Formula	Space group	System	Method	Result
HfMnRuRh	F-43m	-	PBEsol+SOC	net magnetic moment μ 1.05 μ_B/atom
Cs₂CaCl₂I₂	I4/mmm, no. 139	+3% uniaxial deformation along [100], cell otherwise fixed	r²SCAN	average nearest-neighbor distance 3.144 angstrom; smallest first-neighbour distance of cesium 3.725 angstrom; longest center-to-vertex distance in the Cs coordination polyhedron 3.983 angstrom